Q: What does DFT-r2SCAN give for TiFePd<sub>4</sub> [No. 65]?
A: The real part of the dielectric function at 633 nm is -2.0 and the absorptive part ε<sub>2</sub> of the complex permittivity for 633 nm light is 29.

Q: What does r²SCAN shifted to the HSE06 gap give for lithium superoxide [No. 61]?
A: The a-axis refractive index at 589 nm is 3.52, the b-axis refractive index at 589 nm is 1.62 and the refractive index at 589 nm for light polarized along c is 2.57.